Q: What does r2SCAN meta-GGA give for the Σ13 (431)[-111] symmetric tilt grain boundary in fcc Ir (remark: this method missed its lab check)?
A: The grain boundary energy is 1.851 J/m2 and the area-normalized excess volume is 0.34 Å.